Calculated properties

HfZr2Pt4Sb4 [I-42m]
functional: PET-OMAD-S (machine-learned potential)
remark: without LO-TO splitting
top zone-centre optical mode: 220 cm⁻¹

TaNbC2 [P-6m2], under an applied pressure of 10 GPa
functional: r²SCAN
remark: without LO-TO splitting
top zone-centre optical mode: 766 cm⁻¹